According to rev-vdW-DF2, an ordered monolayer of the thiol C11H22S (R-SH → RS* + ½ H2, R = undec-10-enyl) on pristine RuAl(110) (coverage 3.99 molecules nm⁻², 1 per surface cell) (remark: this kind of calculation missed its lab check; r2SCAN+rVV10's magnetism here may be an artefact; such changes were mostly too negative) has a work-function modification Δϕ due to the coating of -0.95 eV.

According to r2SCAN+rVV10//rev-vdW-DF2, H<sub>2</sub>O* on Ru(0001) with C5H5 preadsorbed at 1.9 nm⁻² (lateral cell area: 1.59 nm²) (remark: the same calculation in rev-vdW-DF2 missed its lab check on clean surfaces; the clean surface's cell may differ in width) has a coverage-induced change in adsorption energy from the clean surface (positive if weaker) of 0.10 eV.

According to r2SCAN, an O vacancy near the interface of Al2SiO5 on GaN(0001) (1.1 Å into the amorphous Al2SiO5 from interface 2, the N face, (000-1), of GaN against Al2SiO5, total charge +1, reaction: H in the O vacancy → the vacancy + H on a nearby anion) (remark: one path at one site in one model; may include a change elsewhere in the stack; not checked against measurements) has a forward activation energy of 2.36 eV, a barrier height for the reverse reaction of 1.73 eV and a ΔE<sub>rxn</sub> of 0.63 eV.

At the PBEsol on HSE06 geometries level, S on a lattice site neighboring C on a lattice site in diamond-cubic germanium (Fd-3m) (at the measured lattice, charge +1, spin 1/2, about C3v symmetry, nucleus: S with 3 Ge at 2.40 Å, part of the defect, 3.29 Å from the atom with the most spin) shows a quadrupole coupling constant (QCC) eQV_zz/h for sulfur-33 of 23.6 MHz and a N↑ − N↓ in the atom's Voronoi cell of 0.015 electrons.

At the r2SCAN-D4//ωB97X-D3(BJ) level, the protolytic cleavage of a ligand from TiI₄ by CH₃C(O)OH yielding Ti(CH₃C(O)O)I3 and HI in the gas phase (remark: the same calculation in ωB97M-V missed its lab check on transition metals' reaction enthalpies) shows a 298 K reaction enthalpy of -2.7 kJ mol⁻¹.

According to rev-vdW-DF2, the adsorbed acetylacetonato complex Ir(C<sub>2</sub>H<sub>4</sub>)(acac) on Ir(100) (acac: acetylacetonate) has a longest C–O bond in the adsorbed species of 1.39 angstrom.

According to rev-vdW-DF2, the reaction Ti(N(CH3)2)2* → Ti(CH3NCH2)(N(CH3)2)* + H* on Si/Ti-terminated Ti5Si3(0001) (remark: the program warned about an electronic state) has a d(C–H) at the transition state for the bond being cleaved of 1.41 angstrom, a TS imaginary mode frequency with a frozen slab (absolute value) of 622 cm^-1, a Bader charge on the adsorbate in the transition state (net) of -0.20 e and a ZPE(TS) − ZPE(reactant state) of -0.09 eV.

At the r2SCAN+rVV10//rev-vdW-DF2 level, CH3O adsorbed on Rh(111) precovered with 2.5 Me-amd per nm² (1.57 nm² cell, Me-amd: N,N'-dimethylacetamidinate) (remark: the same calculation in rev-vdW-DF2 missed its lab check on clean surfaces; the slab's lower magnetic state isn't used) shows an energy of formation from CH<sub>4</sub>(g), H<sub>2</sub>O(g) and H<sub>2</sub>(g) of 0.88 eV.

According to BEEF-vdW on rev-vdW-DF2 geometries, an ordered monolayer of the aminosilane C8H21NSi (O-H* + R-SiMe2(NMe2) → O-SiMe2R* + HNMe2, R = butyl) on hydroxylated wurtzite ZnO(0001), with 5.6 bridging OH per nm² (remark: not checked against measurements; the polar slab has an unscreened field; a small difference, which magnifies errors) has a differential reaction energy per molecule from 2.22 to 2.77 molecules/nm² (negative = favorable) of -1.3 eV.

According to PBEsol, the ledge along [0-11] characteristic of vicinal planes tilted towards (100) from the (211) face of W (wolfram) (Im-3m) (vicinal model: unreconstructed (833), single-height steps, terrace width = 10.0 Å) (remark: the same calculation in r2SCAN+rVV10 missed its lab check; depends on the convention for the terraces' area, here their perpendicular projection) has a step energy per repeat unit along the edge of 658 meV and a step energy per unit length of 147.4 meV/Å.

At the r2SCAN molecular dynamics level, the recoil ejection of F from the surface of fluorinated m-HfO<sub>2</sub> (001) slab, 7.6 bridging F/nm², then 5.7/nm² O each exchanged for 2 F (individual trajectory of fluorine recoiling perpendicularly outward from 2.37 Å below the slab's highest atom, initial kinetic energy 16.62 eV, 3 F–Hf bonds to the surface, 0 K, 1.06 nm² cell) shows a normal component of the F kinetic energy after 44.93 fs of 2.17 eV, a normal component of the F kinetic energy after 55.16 fs of 1.78 eV and a normal component of the F kinetic energy after 67.64 fs of 1.56 eV.

At the ωB97M-V//ωB97X-D3(BJ) level, the gas-phase adduct of Ti(NH<sub>2</sub>)F<sub>3</sub> with NH<sub>3</sub> preceding protonolysis to Ti(NH<sub>2</sub>)<sub>2</sub>F<sub>2</sub> and HF (spin singlet) (remark: not checked against measurements) shows an enthalpy relative to the separated reactants at 298 K of -63.7 kJ mol⁻¹.

At the r2SCAN level, substitutional Si on the As site neighboring substitutional Si on the As site in cubic gallium monoarsenide (charge 0, atom: Ga with 2 Si at 2.43 to 2.45 Å and 2 As at 2.45 Å, 2.4 Å from the defect) (remark: the ground state's spin is unsure) shows a ground-state q<sub>Bader</sub>(Ga) of 0.37 e.

At the PBEsol level, the band of the bend of OH bonded to Si (the higher in wavenumber of 2 such; one mode per cell) at the reacting site before the step O-Ru(C5H5)* + H2O + H2O → O-Ru(OH)* + CpH + H2O (earlier: RuCp2 binds at O-H and loses Cp as CpH) on hydroxylated α-cristobalite SiO<sub>2</sub>(101) (single silanols, 4.9 OH/nm²) (A<sub>cell</sub> = 1.6 nm²) (remark: not checked against measurements; rough, from few k-points) shows an IR intensity per cell summed over both in-plane directions of 18 km/mol.

According to HSE06 on r2SCAN geometries, an O atom (bonded to 3 In and 1 Zn; 2.90 Å from the defect) at an O vacancy (charge +2; the missing O was bonded to 2 In and 1 Ga; nearest metals Ga at 2.1 Å, In at 2.4 Å, In at 2.4 Å, Zn at 2.9 Å and In at 3.5 Å) in amorphous indium gallium zinc oxide with an atomic ratio of In:Ga:Zn = 10:1:1 (remark: such values missed their lab check; a learned potential made the glass) has a nuclear quadrupole coupling constant C_Q of ¹⁷O of -2.86 MHz.

According to r2SCAN on HSE06 geometries, substitutional Rh on the Ti site in tetragonal strontium titanium trioxide (charge +1, spin 1, about C1 symmetry, nucleus: O with 1 Rh at 1.86 Å, 1 Ti at 2.16 Å and 2 Sr at 2.69 Å, 1.86 Å from the atom with the most spin) (remark: some of the distortion may be the host's own) has a ¹⁷O quadrupolar coupling constant C<sub>Q</sub> of -3.54 MHz and a N↑ − N↓ in the atom's Voronoi cell of 0.329 electrons.